Relaxed structures from a DFT study of an O vacancy near the interface of Hf0.5Zr0.5O2/SiO2 on Si(001)

They can include metastable forms and reference structures, such as a clean host or a free molecule. Learned potentials proposed many of the starting structures, and made any amorphous part.

A periodic cell (H4Hf17O129Si122Zr16), relaxed in r2SCAN:
288
Lattice="10.8885 0 0 0 10.8885 0 1.0861 -0.355 38.0228" pbc="T T T"
O 2.845 2.761 0.164
O 8.307 8.131 0.206
Si 4.022 3.89 0.304
Si 9.433 9.305 0.278
Si 1.987 7.086 0.393
Si 4.097 9.417 0.425
Si 1.58 1.771 0.451
Si 7.174 7.004 0.512
Si 7.496 1.822 0.574
Si 9.172 3.603 0.618
Si 0.229 8.188 1.549
Si 2.821 0.081 1.622
Si 8.47 0.052 1.732
Si 5.667 2.812 1.662
Si 3.017 5.498 1.732
Si 8.296 5.414 1.799
Si 5.623 8.233 1.763
Si 0.09 2.801 1.88
Si 4.269 1.405 2.984
Si 9.778 6.823 2.999
Si 1.526 9.56 3.006
Si 1.558 4.191 3.087
Si 4.338 6.831 3.139
Si 7.029 9.603 3.065
Si 9.779 1.32 3.208
Si 6.925 4.129 3.167
Si 5.626 0.057 4.396
Si 8.347 2.733 4.45
Si 2.928 2.766 4.384
Si 0.211 5.523 4.449
Si 2.909 8.217 4.393
Si 8.404 8.193 4.378
Si 0.259 -0.025 4.502
Si 5.645 5.493 4.54
Si 1.61 1.396 5.796
Si 6.984 1.388 5.792
Si 4.256 4.105 5.808
Si 9.736 4.116 5.781
Si 1.571 6.872 5.79
Si 7.061 6.858 5.811
Si 9.741 9.522 5.801
Si 4.286 9.565 5.771
Si 8.371 0.021 7.118
Si 0.22 2.752 7.137
Si 5.643 2.754 7.145
Si 2.918 5.498 7.138
Si 5.667 8.213 7.143
Si 2.955 0.04 7.166
Si 8.398 5.472 7.169
Si 0.213 8.185 7.17
Si 4.327 1.395 8.525
Si 9.725 1.383 8.484
Si 1.574 4.137 8.49
Si 7.007 4.103 8.505
Si 4.306 6.828 8.502
Si 9.756 6.828 8.538
Si 1.58 9.548 8.509
Si 7.042 9.563 8.504
Si 11.066 -0.002 9.835
Si 2.972 2.806 9.83
Si 5.712 0.04 9.866
Si 8.355 2.729 9.861
Si 5.664 5.465 9.873
Si 11.113 5.463 9.882
Si 2.964 8.198 9.867
Si 8.38 8.193 9.879
Si 1.582 1.403 11.063
Si 9.699 4.112 11.194
Si 1.598 6.832 11.223
Si 7.016 6.829 11.235
Si 4.386 9.547 11.2
Si 7.037 1.371 11.292
Si 4.335 4.113 11.276
Si 9.715 9.55 11.271
Si 3.004 0.116 12.379
Si 11.077 2.678 12.415
Si 2.981 5.516 12.604
Si 8.373 5.484 12.598
Si 5.712 8.191 12.645
Si 11.121 8.186 12.58
Si 8.337 -0.03 12.702
Si 5.694 2.738 12.67
Si 1.54 4.046 13.708
Si 1.71 9.625 13.694
Si 4.293 1.321 13.945
Si 9.81 1.341 13.899
Si 7.055 4.116 14.036
Si 9.762 6.841 13.973
Si 4.291 6.898 14.04
Si 7.026 9.493 14.185
Si 0.579 0.185 15.104
Si 2.622 2.52 15.07
Si 10.97 5.192 15.09
Si 8.775 2.965 15.2
Si 3.298 8.749 15.165
Si 5.096 10.397 15.248
Si 5.893 5.748 15.316
Si 8.264 7.862 15.518
O 1.574 1.382 15.626
O 9.877 4.092 15.694
O 7.077 6.776 15.77
H 0.875 5.802 16.18
O 3.047 3.394 16.375
O 11.151 10.164 16.439
O 8.264 2.164 16.531
O 2.455 8.558 16.589
H 5.346 -0.07 16.656
O 5.201 5.344 16.732
O 8.881 8.08 17.04
Si 1.262 9.309 17.41
Si 2.635 3.402 17.941
O 6.511 3.431 17.921
Si 7.941 2.668 18.034
O 10.049 5.911 18.037
O 1.116 3.996 18.116
Si 5.391 4.578 18.13
O 11.247 8.231 18.197
Si 9.809 7.499 18.253
O 2.745 1.887 18.459
O 9.272 3.477 18.533
O 1.963 10.273 18.481
O 3.887 4.195 18.633
Si 10.546 4.499 18.68
O 7.631 1.443 19.007
O 6.07 5.49 19.288
Si 2.117 0.722 19.359
O 9.146 7.756 19.739
O 0.647 1.296 19.805
O 6.836 10.036 20.003
Si 7.673 0.514 20.318
O 10.775 4.751 20.257
O 9.274 0.25 20.58
O 3.01 0.369 20.645
Si 6.436 5.144 20.829
Si 10.577 1.05 21.062
O 7.9 4.575 21.217
Si 9.272 8.006 21.347
Hf 6.057 8.736 21.262
O 5.345 4.124 21.453
O 6.372 6.621 21.503
O 2.988 2.977 21.637
O 7.152 1.205 21.672
O 3.249 5.67 21.679
O 10.354 9.045 21.812
O 10.18 2.408 21.935
Zr 9.826 4.488 21.907
O 4.215 8.157 21.97
Si 3.864 4.22 22.08
O 7.87 8.493 22.085
O 9.443 6.6 22.193
O 1.65 7.744 22.156
O 11.467 0.374 22.267
Si 3.071 7.099 22.407
Hf 3 1.104 22.477
O 5.594 10.115 22.574
Zr 0.866 9.274 23.184
O 11.344 4.919 23.291
Zr 7.557 6.519 23.332
O 2.767 10.081 23.421
Hf 6.628 0.75 23.543
O 4.727 1.627 23.482
O 1.72 2.058 23.728
O 3.786 4.286 23.785
O 6.443 4.887 23.865
Hf 10.554 1.596 23.976
O 8.901 4.842 24.039
O 8.514 1.909 24.06
O 3.325 6.977 24.065
O 5.875 7.467 24.103
Zr 4.566 9.141 24.167
Hf 1.802 3.958 24.472
O 10.805 -0.211 24.743
O 11.538 7.844 24.713
Zr 10.388 6.155 24.84
O 8.65 7.334 24.849
O 6.533 10.015 24.858
Hf 4.981 5.803 25.015
Zr 7.521 3.531 25.059
O 6.477 1.717 25.398
O 10.999 2.991 25.385
O 4.274 0.052 25.45
Zr 4.442 2.223 25.603
O 1.198 5.462 25.746
O 5.538 3.958 26.024
O 3.707 8.582 26.021
O 2.667 3.067 26.086
Hf 2.158 7.264 26.152
O 6.57 6.266 26.355
O 3.67 5.861 26.531
O 9.082 9.342 26.731
Zr 6.242 -0.198 26.79
Hf 8.154 7.597 26.819
Hf 10.665 10.425 26.808
O 8 3.794 26.949
O 1.639 0.752 27.048
O 10.003 6.548 26.985
O 1.324 9.038 27.059
Zr 3.23 10.316 27.093
O 9.994 1.391 27.191
Hf 0.966 2.62 27.339
O 4.618 1.303 27.469
O 6.721 8.838 27.633
Zr 6.46 4.974 27.964
O 7.174 1.144 28.134
O 2.037 6.934 28.208
O 10.319 3.86 28.264
Hf 8.773 2.391 28.402
O 2.172 3.779 28.503
Zr 3.411 5.458 28.64
O 8.025 6.236 28.581
O 4.88 3.885 28.673
Hf 9.893 5.702 28.885
O 5.166 6.573 28.853
O 10.676 10.156 28.951
O 2.962 9.634 29.128
Zr 1.1 8.571 29.157
Zr 5.55 1.941 29.256
Hf 5.589 8.572 29.298
O 0.863 1.843 29.494
O 7.286 3.48 29.456
O 5.426 -0.182 29.84
O 3.671 1.598 30.038
O 10.86 7.092 29.983
O 9.181 1.807 30.302
O 7.214 8.355 30.344
Hf 2.273 2.99 30.371
O 2.801 5.148 30.508
Zr 10.824 0.447 30.661
O 9.533 4.655 30.838
Hf 3.667 10.509 30.775
O 4.484 8.637 31.103
O 0.955 9.383 31.061
O 5.808 2.576 31.361
Zr 7.864 3.257 31.479
O 1.885 0.905 31.753
O 0.998 3.711 31.846
Si 7.588 8.48 31.898
Si 10.526 4.537 32.102
O 9.078 7.945 32.147
O 3.457 3.429 32.202
O 7.046 4.975 32.161
O 2.351 7.278 32.333
Hf 11.048 7.945 32.26
O 9.822 0.073 32.38
O 7.369 10.007 32.389
Si 4.788 2.644 32.621
Zr 2.485 5.247 32.594
O 7.795 1.74 32.734
O 11.144 5.91 32.662
O 6.473 7.625 32.805
O 3.141 9.889 32.897
Si 8.344 0.255 33.019
O 4.2 1.146 32.954
Hf 4.023 8.011 33.044
Si 2.667 0.525 33.146
O 4.688 5.989 33.066
O 9.701 3.664 33.216
Si 6.344 5.994 33.171
O 5.404 3.335 33.962
O 11.092 8.77 34.032
O 1.859 0.844 34.466
O 8.198 0.091 34.645
O 2.333 5.269 34.552
O 7.14 5.883 34.596
Si 9.927 3.489 34.868
O 3.361 7.675 34.925
O 11.457 2.948 35.208
O 9.192 7.511 35.342
O 8.741 2.538 35.377
O 3.444 2.597 35.445
O 9.574 4.958 35.432
Si 5.077 2.835 35.491
Si 10.679 8.194 35.479
O 6.152 1.598 35.647
Si 1.908 2.028 35.579
Si 8.417 6.107 35.582
Si 2.385 6.535 35.56
Si 7.766 1.265 35.668
O 11.765 7.061 35.854
O 5.418 3.852 36.721
O 10.739 9.295 36.701
O 1.829 1.332 37.039
O 2.819 5.946 37.015
O 7.792 6.06 37.081
O 8.13 0.798 37.163
H 5.835 9.627 37.236
H 10.757 3.677 37.321
O 4.104 7.921 37.977

A periodic cell (H4Hf17O129Si122Zr16), relaxed in r2SCAN:
288
Lattice="10.8885 0 0 0 10.8885 0 1.0861 -0.355 38.0228" pbc="T T T"
O 2.883 2.747 0.149
O 8.343 8.134 0.181
Si 4.061 3.873 0.28
Si 9.479 9.298 0.251
Si 1.627 1.741 0.421
Si 2.034 7.076 0.356
Si 4.134 9.417 0.417
Si 7.228 6.986 0.474
Si 7.529 1.823 0.583
Si 9.204 3.597 0.607
Si 0.265 8.17 1.525
Si 2.857 0.071 1.624
Si 8.504 0.04 1.716
Si 5.694 2.807 1.663
Si 3.05 5.485 1.706
Si 5.661 8.209 1.73
Si 0.128 2.779 1.846
Si 8.329 5.407 1.792
Si 4.295 1.4 2.984
Si 9.807 6.819 2.989
Si 1.55 9.547 2.994
Si 7.054 9.588 3.043
Si 1.583 4.179 3.062
Si 4.363 6.823 3.119
Si 9.806 1.315 3.192
Si 6.948 4.13 3.162
Si 5.65 0.042 4.385
Si 8.368 2.725 4.44
Si 2.945 2.76 4.377
Si 0.233 5.509 4.434
Si 2.931 8.205 4.381
Si 8.424 8.185 4.367
Si 0.276 -0.035 4.491
Si 5.661 5.489 4.534
Si 1.623 1.39 5.788
Si 6.999 1.38 5.783
Si 4.267 4.101 5.803
Si 9.751 4.111 5.774
Si 1.586 6.862 5.78
Si 7.074 6.856 5.805
Si 9.753 9.517 5.795
Si 4.301 9.559 5.763
Si 8.378 0.013 7.117
Si 0.227 2.744 7.134
Si 5.649 2.745 7.14
Si 2.924 5.489 7.138
Si 5.675 8.207 7.141
Si 2.965 0.033 7.161
Si 8.406 5.465 7.165
Si 0.221 8.175 7.163
Si 4.326 1.393 8.528
Si 9.728 1.378 8.483
Si 1.574 4.131 8.494
Si 7.009 4.098 8.501
Si 4.307 6.825 8.5
Si 9.757 6.824 8.54
Si 1.582 9.544 8.504
Si 7.042 9.561 8.508
Si 11.065 -0.009 9.837
Si 2.964 2.798 9.841
Si 5.706 0.036 9.873
Si 8.352 2.722 9.859
Si 5.658 5.458 9.872
Si 11.107 5.456 9.889
Si 2.96 8.194 9.866
Si 8.377 8.188 9.885
Si 1.567 1.397 11.08
Si 9.686 4.104 11.202
Si 1.591 6.832 11.227
Si 7.001 6.826 11.238
Si 4.368 9.547 11.207
Si 7.032 1.371 11.297
Si 4.325 4.115 11.283
Si 9.711 9.548 11.278
Si 2.983 0.107 12.401
Si 11.052 2.669 12.437
Si 2.966 5.52 12.615
Si 8.35 5.474 12.601
Si 5.689 8.187 12.648
Si 11.111 8.181 12.591
Si 8.33 -0.03 12.709
Si 5.683 2.739 12.675
Si 1.516 4.051 13.715
Si 1.683 9.622 13.729
Si 9.779 1.341 13.94
Si 4.279 1.327 13.952
Si 9.738 6.831 13.969
Si 7.024 4.122 14.053
Si 4.263 6.911 14.061
Si 7.003 9.492 14.177
Si 0.561 0.192 15.142
Si 2.609 2.532 15.072
Si 10.935 5.184 15.102
Si 8.726 2.966 15.237
Si 3.281 8.77 15.206
Si 5.859 5.759 15.338
Si 5.088 10.406 15.255
Si 8.237 7.862 15.5
O 1.566 1.392 15.629
O 9.845 4.085 15.717
O 7.057 6.775 15.787
H 0.84 5.804 16.187
O 3.017 3.4 16.388
O 11.163 10.212 16.51
O 8.172 2.194 16.573
H 5.354 -0.059 16.661
O 2.466 8.618 16.655
O 5.15 5.379 16.756
O 8.875 8.111 17.007
Si 1.257 9.34 17.481
Si 2.569 3.422 17.942
O 6.454 3.502 17.991
O 9.999 5.93 18.036
Si 7.864 2.706 18.08
O 1.053 4.021 18.109
Si 5.313 4.634 18.17
Si 9.774 7.522 18.235
O 11.222 8.239 18.216
O 2.643 1.913 18.486
O 9.215 3.494 18.547
O 1.929 10.274 18.61
O 3.808 4.217 18.651
Si 10.485 4.518 18.684
O 7.538 1.498 19.079
O 5.928 5.571 19.343
Si 2.038 0.77 19.427
O 9.063 7.787 19.698
O 11.436 1.305 19.851
O 6.69 10.122 20.127
O 10.707 4.752 20.263
Si 7.562 0.591 20.408
O 9.155 0.287 20.657
O 2.951 0.555 20.738
Si 6.326 5.199 20.873
Si 10.486 1.054 21.119
O 7.782 4.57 21.162
Si 9.214 7.999 21.304
Hf 6.02 8.806 21.411
O 5.219 4.146 21.466
O 6.281 6.668 21.584
O 3.234 5.802 21.698
O 10.306 9.037 21.744
O 7.039 1.271 21.767
Zr 9.695 4.483 21.881
O 10.106 2.41 21.998
O 4.129 8.319 21.981
O 2.738 3.19 22.085
O 9.352 6.591 22.133
O 7.859 8.512 22.109
Si 3.815 4.373 22.203
O 1.579 7.823 22.152
O 11.371 0.359 22.303
Si 3.008 7.224 22.407
Hf 2.882 1.129 22.623
O 5.708 10.062 22.922
O 11.25 4.884 23.21
Zr 0.699 9.284 23.21
Zr 7.545 6.627 23.412
O 4.582 1.612 23.634
O 2.645 10.125 23.552
Hf 6.655 0.849 23.687
O 6.369 5.005 23.846
O 1.55 1.912 23.879
O 3.794 4.531 23.872
O 8.814 4.929 24.016
Hf 10.388 1.64 24.069
O 8.405 2.114 24.051
O 3.289 7.177 24.074
O 5.859 7.623 24.228
Zr 4.367 9.123 24.217
Hf 1.782 3.904 24.269
O 11.442 7.855 24.72
O 10.539 10.63 24.716
Zr 10.395 6.05 24.847
O 8.719 7.423 24.875
Zr 7.445 3.696 25.11
Hf 4.969 5.907 25.084
O 7.366 10.414 25.098
O 10.912 3.15 25.342
O 6.434 1.868 25.48
O 1.336 5.498 25.535
O 4.64 -0.142 25.583
Zr 4.423 2.295 25.735
O 2.599 3.099 25.977
O 5.411 4.058 26.07
Hf 2.09 7.328 26.13
O 3.679 8.642 26.161
O 6.681 6.129 26.306
O 3.654 6.025 26.575
Hf 10.651 10.428 26.747
Zr 6.391 -0.15 26.755
O 1.606 0.735 26.876
O 9.912 6.117 26.88
Hf 8.224 7.432 26.852
O 1.362 9.164 26.937
O 9.915 1.4 26.965
O 7.978 3.728 26.978
Hf 0.951 2.663 27.261
Zr 3.171 10.339 27.282
O 9.722 8.738 27.398
O 4.475 1.335 27.484
O 6.832 8.839 27.49
Zr 6.329 4.793 28.047
O 1.818 7.01 28.142
O 7.178 1.034 28.201
O 10.311 3.711 28.261
O 2.108 3.919 28.347
Hf 8.783 2.329 28.35
Zr 3.293 5.601 28.616
O 7.953 6.241 28.602
O 4.822 10.027 28.689
Hf 9.764 5.534 28.907
O 5.154 6.525 28.898
O 10.581 10.491 28.899
Zr 11.445 8.571 28.966
O 4.556 3.918 29.071
Zr 5.624 2.159 29.181
O 2.364 9.752 29.151
Hf 5.846 8.326 29.277
O 1.089 1.863 29.39
O 7.388 3.517 29.488
O 10.668 6.977 29.912
O 3.836 1.407 30.06
Hf 2.527 3.045 30.163
O 9.261 1.827 30.279
O 7.434 8.421 30.382
O 2.617 5.28 30.463
Zr 10.918 0.537 30.647
Hf 3.536 10.365 30.554
O 9.646 4.544 30.831
O 11.517 9.28 30.941
O 4.67 8.716 30.951
O 5.954 2.491 31.355
Zr 7.971 3.21 31.495
O 1.986 0.727 31.673
O 1.168 3.541 31.724
O 3.667 3.495 31.994
Si 10.718 4.386 32.026
Si 7.723 8.47 31.962
O 7.149 4.968 32.124
Hf 11.111 7.844 32.248
O 2.469 7.304 32.292
O 9.139 7.811 32.287
O 9.953 0.177 32.413
O 7.525 9.996 32.44
Zr 2.628 5.231 32.513
Si 4.899 2.642 32.575
O 11.315 5.785 32.556
O 7.872 1.732 32.798
O 6.52 7.625 32.764
O 3.304 9.867 32.779
O 4.247 1.221 33.023
O 4.78 5.974 32.989
Hf 4.141 8.006 33.001
Si 8.486 0.27 33.062
Si 2.787 0.486 33.078
Si 6.437 5.976 33.13
O 9.875 3.568 33.174
O 5.459 3.377 33.928
O 11.19 8.744 33.987
O 1.952 0.794 34.394
O 2.432 5.277 34.487
O 7.232 5.894 34.556
O 8.332 0.08 34.684
Si 10.045 3.455 34.833
O 3.499 7.662 34.863
O 11.564 2.906 35.198
O 9.683 4.946 35.342
O 9.302 7.493 35.326
O 8.844 2.542 35.378
O 3.52 2.568 35.424
Si 5.148 2.83 35.447
Si 10.781 8.191 35.446
Si 2.002 1.961 35.533
Si 8.524 6.086 35.535
Si 2.498 6.527 35.503
O 6.242 1.609 35.582
Si 7.853 1.277 35.658
O 11.893 7.083 35.819
O 5.475 3.828 36.701
O 10.812 9.284 36.677
O 1.917 1.256 36.992
O 2.925 5.942 36.963
O 7.901 6.015 37.036
O 8.157 0.822 37.169
H 5.868 9.642 37.233
H 10.77 3.672 37.301
O 4.131 7.935 37.961

A periodic cell (H4Hf17O129Si122Zr16, charge +2), relaxed in r2SCAN:
288
Lattice="10.8885 0 0 0 10.8885 0 1.0861 -0.355 38.0228" pbc="T T T"
O 2.864 2.748 0.084
O 8.335 8.123 0.145
Si 4.035 3.878 0.284
Si 9.455 9.301 0.284
Si 1.612 1.746 0.411
Si 2.019 7.091 0.388
Si 4.121 9.417 0.416
Si 7.21 6.995 0.488
Si 7.51 1.822 0.605
Si 9.185 3.592 0.606
Si 0.248 8.179 1.546
Si 2.843 0.075 1.615
Si 8.483 0.04 1.737
Si 5.672 2.811 1.663
Si 3.034 5.486 1.716
Si 5.646 8.217 1.738
Si 0.117 2.783 1.839
Si 8.318 5.409 1.787
Si 4.278 1.401 2.984
Si 9.793 6.816 2.996
Si 1.544 9.557 3.001
Si 1.569 4.176 3.067
Si 4.357 6.822 3.125
Si 7.039 9.586 3.06
Si 9.803 1.317 3.195
Si 6.939 4.131 3.159
Si 5.637 0.047 4.39
Si 8.362 2.727 4.438
Si 2.936 2.76 4.381
Si 0.224 5.509 4.439
Si 2.926 8.207 4.383
Si 8.415 8.183 4.376
Si 0.272 -0.03 4.498
Si 5.658 5.489 4.537
Si 1.619 1.391 5.795
Si 6.996 1.381 5.783
Si 4.264 4.099 5.804
Si 9.745 4.109 5.777
Si 1.582 6.863 5.781
Si 7.07 6.854 5.812
Si 9.749 9.517 5.798
Si 4.295 9.559 5.768
Si 8.376 0.014 7.116
Si 0.225 2.746 7.137
Si 5.649 2.745 7.14
Si 2.924 5.49 7.137
Si 5.674 8.208 7.144
Si 2.963 0.033 7.165
Si 8.405 5.465 7.168
Si 0.22 8.175 7.164
Si 4.33 1.391 8.528
Si 9.729 1.376 8.483
Si 1.577 4.131 8.494
Si 7.01 4.096 8.502
Si 4.308 6.824 8.5
Si 9.76 6.823 8.54
Si 1.583 9.542 8.505
Si 7.044 9.561 8.508
Si 11.068 -0.01 9.836
Si 2.97 2.798 9.839
Si 5.712 0.036 9.873
Si 8.357 2.721 9.858
Si 5.663 5.459 9.87
Si 11.114 5.457 9.888
Si 2.964 8.193 9.866
Si 8.383 8.189 9.883
Si 1.575 1.394 11.075
Si 9.696 4.101 11.198
Si 1.599 6.831 11.228
Si 7.01 6.825 11.233
Si 4.376 9.543 11.204
Si 7.042 1.369 11.296
Si 4.333 4.112 11.28
Si 9.719 9.547 11.278
Si 2.991 0.104 12.396
Si 11.065 2.667 12.431
Si 2.977 5.517 12.612
Si 8.363 5.475 12.594
Si 5.701 8.184 12.644
Si 11.121 8.181 12.591
Si 8.342 -0.029 12.709
Si 5.695 2.738 12.67
Si 1.529 4.046 13.713
Si 1.697 9.618 13.73
Si 4.295 1.321 13.942
Si 9.799 1.337 13.938
Si 7.045 4.12 14.045
Si 9.751 6.827 13.968
Si 4.281 6.902 14.056
Si 7.017 9.492 14.173
Si 0.583 0.193 15.142
Si 2.627 2.521 15.058
Si 10.952 5.181 15.097
Si 8.753 2.971 15.225
Si 3.306 8.762 15.191
Si 5.103 10.404 15.25
Si 5.885 5.757 15.326
Si 8.247 7.861 15.49
O 1.585 1.393 15.647
O 9.868 4.083 15.747
O 7.071 6.775 15.808
H 0.858 5.8 16.184
O 3.055 3.386 16.383
O 11.19 10.214 16.523
O 8.197 2.2 16.573
H 5.359 -0.063 16.66
O 2.499 8.605 16.654
O 5.186 5.355 16.755
O 8.89 8.11 17.013
Si 1.287 9.323 17.462
Si 2.599 3.407 17.922
O 6.464 3.467 18.041
O 10.015 5.917 18.029
Si 7.885 2.691 18.07
O 1.074 3.985 18.108
Si 5.328 4.611 18.157
Si 9.808 7.513 18.205
O 11.255 8.224 18.216
O 2.686 1.903 18.493
O 9.222 3.485 18.594
Si 10.507 4.5 18.641
O 1.956 10.242 18.622
O 3.824 4.209 18.66
O 7.585 1.472 19.076
Si 2.071 0.748 19.398
O 5.947 5.545 19.35
O 9.124 7.759 19.706
O 0.584 1.291 19.847
O 6.717 10.106 20.146
O 10.741 4.754 20.237
Si 7.598 0.575 20.395
O 9.186 0.267 20.683
O 2.969 0.535 20.736
Si 6.311 5.185 20.873
Si 10.521 1.045 21.099
O 7.786 4.655 21.284
Si 9.261 7.983 21.295
Hf 6.021 8.78 21.388
O 5.237 4.107 21.489
O 6.205 6.644 21.605
O 7.074 1.257 21.765
Zr 9.754 4.485 21.833
O 3.25 5.77 21.755
O 10.3 9.055 21.794
O 10.139 2.404 21.99
O 4.125 8.315 22.025
O 2.735 3.167 22.108
O 7.86 8.433 22.067
Si 3.831 4.329 22.216
O 9.447 6.595 22.173
O 1.579 7.789 22.189
O 11.413 0.371 22.311
Si 3.015 7.202 22.429
Hf 2.893 1.098 22.6
O 5.738 10.032 22.924
O 11.275 4.865 23.22
Zr 0.724 9.283 23.215
Zr 7.567 6.563 23.324
O 4.62 1.595 23.614
O 2.675 10.107 23.571
Hf 6.68 0.826 23.658
O 1.603 1.887 23.921
O 3.831 4.452 23.907
O 6.405 4.962 23.898
Hf 10.432 1.623 24.021
O 8.846 4.909 24.038
O 8.44 2.082 24.066
O 3.302 7.142 24.106
O 5.872 7.578 24.203
Zr 4.403 9.098 24.214
Hf 1.784 3.885 24.281
O 11.474 7.867 24.75
O 10.563 10.637 24.732
Zr 10.412 6.079 24.803
O 8.699 7.426 24.819
Zr 7.513 3.661 25.099
Hf 4.979 5.894 25.059
O 7.357 10.396 25.115
O 10.936 3.1 25.357
O 6.456 1.854 25.471
O 4.62 -0.136 25.6
Zr 4.433 2.337 25.636
O 1.323 5.485 25.559
O 2.622 3.105 26.014
O 5.505 4.043 26.102
Hf 2.121 7.304 26.134
O 3.718 8.614 26.186
O 6.638 6.246 26.346
O 3.684 5.964 26.581
Zr 6.385 -0.082 26.751
O 9.878 6.156 26.848
Hf 8.255 7.546 26.773
Hf 10.688 10.448 26.754
O 1.63 0.73 26.916
O 9.921 1.397 27.039
O 7.992 3.8 27.015
O 1.396 9.147 26.963
Hf 0.97 2.653 27.271
Zr 3.195 10.324 27.267
O 4.577 1.417 27.436
O 9.746 8.767 27.355
O 6.841 8.904 27.501
Zr 6.448 4.992 27.964
O 7.138 1.129 28.245
O 1.858 6.955 28.161
O 10.355 3.757 28.267
Hf 8.817 2.364 28.407
O 2.216 3.776 28.436
Zr 3.271 5.537 28.615
O 7.946 6.324 28.582
O 4.84 3.921 28.723
O 4.84 10.101 28.702
Hf 9.767 5.577 28.872
O 5.153 6.519 28.866
O 10.563 10.446 28.928
Zr 11.479 8.584 28.989
Zr 5.552 2.146 29.198
O 2.392 9.733 29.154
Hf 5.834 8.35 29.257
O 0.967 1.833 29.416
O 7.325 3.529 29.431
O 10.689 6.974 29.876
O 3.838 1.432 30.023
O 9.214 1.844 30.306
Hf 2.363 2.939 30.316
O 7.394 8.417 30.376
O 2.784 5.111 30.474
Hf 3.529 10.35 30.572
Zr 10.854 0.491 30.691
O 9.569 4.592 30.808
O 4.646 8.719 30.926
O 11.535 9.289 30.967
O 5.86 2.521 31.311
Zr 7.914 3.235 31.514
O 1.978 0.826 31.641
O 1.05 3.592 31.758
Si 10.602 4.449 32.045
Si 7.675 8.467 31.964
O 3.536 3.376 32.118
O 7.076 4.969 32.105
O 2.44 7.254 32.259
O 9.114 7.841 32.257
Hf 11.085 7.885 32.318
O 9.865 0.162 32.416
O 7.446 9.994 32.424
Si 4.853 2.59 32.607
Zr 2.57 5.202 32.579
O 11.253 5.822 32.572
O 7.776 1.723 32.745
O 3.167 9.833 32.704
O 6.471 7.613 32.751
O 4.278 1.101 32.956
O 4.73 5.959 33.004
Hf 4.091 7.983 33.014
Si 8.391 0.268 33.069
Si 2.759 0.478 33.065
Si 6.39 5.969 33.148
O 9.746 3.608 33.157
O 5.451 3.329 33.922
O 11.148 8.795 34.019
O 1.925 0.798 34.365
O 2.403 5.285 34.51
O 7.207 5.887 34.544
O 8.242 0.087 34.676
Si 9.977 3.456 34.841
O 3.437 7.67 34.843
O 11.509 2.898 35.124
O 8.769 2.537 35.339
O 9.644 4.953 35.336
O 9.262 7.502 35.295
O 3.477 2.578 35.356
Si 1.958 1.97 35.52
Si 5.107 2.827 35.472
Si 2.451 6.541 35.543
Si 10.728 8.213 35.483
O 6.183 1.593 35.606
Si 8.488 6.097 35.553
Si 7.794 1.272 35.691
O 11.837 7.079 35.782
O 5.438 3.851 36.685
O 10.789 9.299 36.695
O 1.885 1.273 36.968
O 2.883 5.961 36.979
O 7.862 6.031 37.037
O 8.149 0.817 37.175
H 5.854 9.63 37.222
H 10.724 3.634 37.275
O 4.12 7.932 37.945
